{"formula": "3-hexyne adsorbed on amorphous SiO2 with 2.1 OSiMe3 and 2.1 OH per nm²", "case": "coverage 0.69 per nm², intact", "xc": "ωB97M-V//r²SCAN+rVV10", "remark": "not checked against measurements; distant slab atoms move, so it may depend on the cell's size; one small patch, and a learned potential made the glass; the surface is metastable, as it has a lower form; at best metastable, as a reacted form is lower in r2SCAN+rVV10", "adsorption energy (negative if bound) [eV]": -0.79}